Computed values

LDA run on 3R-molybdenum(IV) sulfide, 2D slab, thickness 1 layer finished: electron effective mass m* = 0.46 m_0
PBEsol run on MgCdZnO3 [Cm] finished: electron effective mass m* = 0.19 m_0